Simulation summary

* cubic ScHfAl<sub>4</sub> in F-43m: MS1 density of states within about 0.2 eV of the Fermi level 0.332 states/eV per atom
* cubic Zr<sub>3</sub>MnO in Pm-3m, under uniaxial strain of -1% in the [110] direction: r2SCAN+rVV10 density of states within about 0.2 eV of the Fermi level 0.707 states/eV per atom, spin polarisation near the Fermi level -31.06 %, largest spin moment on one atom 4.076 μB, energy relative to the unstrained cell 0.850 meV/atom, uniaxial stress, positive in tension -1.534 GPa
* Fe3Rh4Ge in P4/mmm, at 8 GPa: LDA density of states within about 0.2 eV of the Fermi level 1.037 states/eV per atom, spin polarisation near the Fermi level -47.05 %, largest spin moment on one atom 2.963 μB
* tetragonal Sr<sub>2</sub>AuSb in P4/mmm: vdW-DF3-opt2 density of states within about 0.2 eV of the Fermi level 0.306 states/eV per atom, mean Fermi velocity 6.297 10⁵ m/s, shear modulus (Hill average) 22.77 GPa, Young's modulus (Hill average) 57.80 GPa, energy relative to the Fm-3m structure 79.21 meV/atom, Poisson's ratio (Hill average) 0.269
* tetragonal NbAg<sub>4</sub> in I4/m, -1% isotropic strain within the (001) plane: LAK density of states within about 0.2 eV of the Fermi level 0.855 states/eV per atom
* CoNiAgCu in Pmm2: HSE06 density of states within about 0.2 eV of the Fermi level 0.279 states/eV per atom, spin polarisation near the Fermi level -24.72 %, largest spin moment on one atom 2.279 μB
* cubic Mn<sub>3</sub>Pb in Fm-3m: HSE06 (remark: not the ground state) density of states within about 0.2 eV of the Fermi level 0.705 states/eV per atom, spin polarisation near the Fermi level -59.79 %, largest spin moment on one atom 4.446 μB
* orthorhombic Ti<sub>3</sub>WN<sub>2</sub> in Imm2: mBEEF (remark: doubtful: the average over energy may be far from the value at the Fermi level itself, and can even change the other way) density of states within about 0.2 eV of the Fermi level 0.652 states/eV per atom
* tetragonal Pt<sub>2</sub>As in I4/mmm: HSEsol density of states within about 0.2 eV of the Fermi level 0.265 states/eV per atom, mean Fermi velocity 10.03 10⁵ m/s
* hexagonal NbAl in P6<sub>3</sub>/mmc: PBEsol density of states within about 0.2 eV of the Fermi level 0.696 states/eV per atom, mean Fermi velocity 4.758 10⁵ m/s, shear modulus (Hill average) 62.19 GPa, Young's modulus (Hill average) 163.7 GPa, elastic constant C11 209.9 GPa, elastic constant C12 145.7 GPa
* Pt2CuB in P-3m1: LDA density of states within about 0.2 eV of the Fermi level 0.208 states/eV per atom, mean Fermi velocity 6.488 10⁵ m/s
* tetragonal TaZrCrRu in P4mm, lattice parameters set to TaNbCrRu values: LDA density of states within about 0.2 eV of the Fermi level 0.797 states/eV per atom, mean Fermi velocity 3.610 10⁵ m/s, spin polarisation near the Fermi level -1.95 %, largest spin moment on one atom 0.305 μB
* Ti3C2N in P-3m1, +2.4% uniaxial strain along [1-100]: r²SCAN density of states within about 0.2 eV of the Fermi level 0.225 states/eV per atom, energy relative to the unstrained cell 8.609 meV/atom, uniaxial stress, positive in tension 11.49 GPa
* tetragonal BaP<sub>2</sub> in I4<sub>1</sub>/amd: r²SCAN (remark: doubtful) density of states within about 0.2 eV of the Fermi level 0.287 states/eV per atom
* CaPtN in P4/mmm: r2SCAN+D3(BJ)-ATM+SOC density of states within about 0.2 eV of the Fermi level 0.328 states/eV per atom, mean Fermi velocity 7.589 10⁵ m/s, Drude plasma energy (mean over directions) 5.628 eV, Drude plasma energy (in the basal plane) 1.535 eV, Drude plasma energy (along c) 9.502 eV, resistivity times mean free path, ρλ (mean over directions) 12.17 10⁻¹⁶ Ω m²
* MoAs2 in C2/m, started as C2: r²SCAN density of states within about 0.2 eV of the Fermi level 0.327 states/eV per atom, shear modulus (Hill average) 95.17 GPa, Young's modulus (Hill average) 235.8 GPa, energy relative to the C2/m structure 0.00 meV/atom, Poisson's ratio (Hill average) 0.239, longitudinal speed of sound in a polycrystal 5.883 km/s